DFT results

formula  space group  functional  result
ytterbium fluoride selenite  P1̄  r2SCAN meta-GGA  NN Se–O separation 1.67 angstrom; NN Yb–F separation 2.15 angstrom
F₆Ni₂Ra  P3̄1m  r2SCAN+U shifted to the HSE06 gap  photon energy at which the direct absorption coefficient reaches 1 μm⁻¹ 6.45 eV; theoretical E_onset − E_g 0.22 eV; photon energy at which the direct absorption coefficient reaches 10 μm⁻¹ 8.31 eV; linear absorption coefficient (direct transitions, 589 nm) 0.00 per μm; ideal PCE at 0.5 μm absorber thickness (direct transitions only) 0.0 %